First-principles data

Within DFT-r2SCAN, half-Heusler TaCoSn (space group F-43m, cubic) (for T = 600 K) is found to have a 50% thermal conductivity accumulation frequency of 88 cm-1 and a 90% thermal conductivity accumulation frequency of 160 cm-1.
Within r2SCAN+rVV10, K2GeSe3 (space group P-1) (remark: without LO-TO splitting) is found to have a top zone-centre optical mode of 316 cm-1.
BaTi(AsO4)2 (space group C2/m, monoclinic) was studied in DFT-r2SCAN, where its αe equals 5.23, its electron polaron binding energy equals 319 meV and its effective LO phonon energy ħω_LO equals 57 meV.
Within r2SCAN and r2SCAN+rVV10, CsSm2CuSe4 (space group Cmcm, orthorhombic) is found to have a high-frequency dielectric constant of 6.67, an ionic dielectric constant of 7.81, an index of refraction of 2.58, a birefringence of 0.221, a R (below Eg) of 0.195 and an electronic polarizability of 34.8 Å³ per formula unit.